Compound  Space group  Method  Result
Fr3PtO4  I4/mmm  r2SCAN meta-GGA  energy above hull (E_hull) 0.0 meV per atom; density 7.85 g/cm³; formation energy with SOC -1.150 eV per atom
CuGaAl  P4/nmm  r2SCAN meta-GGA  resistivity × MFP, worst axis 11.2 ×10⁻¹⁶ Ω m²